## GaZn2CaSi (space group I-4m2)
GGA-PBEsol results
formation enthalpy: -0.30 eV/atom

## FePtO2, thin film exposing the (11-20) face, roughly 8 angstroms thick, using the ordered phase's crystallographic axes, outermost iron atoms replaced by cobalt
HSE03 results
largest on-site spin moment: 2.476 μ_B